First-principles data

Within r2SCAN+SOC, the (100) surface plane of ordered CdS$_{0.6}$Se$_{0.2}$Te$_{0.2}$ (Imm2, #44) (8.5 Å thin film) (remark: doubtful: it includes the strain energy of another functional's geometry) is found to have a surface energy of 0.36 J m⁻².

Within HSE06 hybrid DFT, the (100) surface of TiNbMoCo (Imm2) (11.1 Å film) (remark: doubtful: it includes the strain energy of another functional's geometry) is found to have a surface energy of 2.67 J m⁻².

Within r2SCAN meta-GGA, the (11$\bar{2}$0) surface plane of Ti$_2$RhNiSb$_2$ (R3m, #160) (10.5 Å thin film) (remark: doubtful: it includes the strain energy of another functional's geometry) is found to have a surface energy of 1.25 J m⁻².

The (100) surface plane of BaPt$_2$As$_2$ (I4/mmm, #139) (4.5 Å thin film) was studied in r2SCAN meta-GGA, where its surface energy equals 0.85 J m⁻².